First-principles data

According to HSE06 ΔSCF on r²SCAN+rVV10 geometries, a surface Hf atom (bonded to 6 O, and to O of the adsorbate; 1.3 Å below the adsorbate-free surface's top heavy atom) beside intact adsorbed H2O on clean (-111) face of HfO₂ in the monoclinic phase (adsorbate coverage of 0.76 per nm²) (remark: its lab check passed, but had no case like this; its calibration, in a metal, may not carry over; at best metastable, as a reacted form is lower; less sure for a transition metal in a compound) has a Hf 4f7/2 core-level binding energy (CLBE, from the surface's pre-adsorption vacuum level, aligned to one measured peak) of 21.65 eV.
According to PBEsol ΔSCF on r²SCAN+rVV10 geometries, a Hf atom (in C7H12HfNO; bonded to O, N and 5 C, and to O of the surface) of the adsorbed product of the step O-Hf(C5H5)(NMe2)2* + H2O → O-Hf(C5H5)(NMe2)(OH)* + HNMe2 (earlier: HfCp(NMe2)3 binds at O-H and loses NMe2 as HNMe2) on α-cristobalite SiO2(101) with 4.9 single silanols per nm² (coverage 0.61 per nm²) (remark: its lab check passed, but had no case like this; its calibration, in a metal, may not carry over; the product may have lower forms; less sure for a transition metal in a compound) has a Hf 4f7/2 core-level binding energy (CLBE, from the surface's pre-adsorption vacuum level, aligned to one measured peak) of 21.46 eV.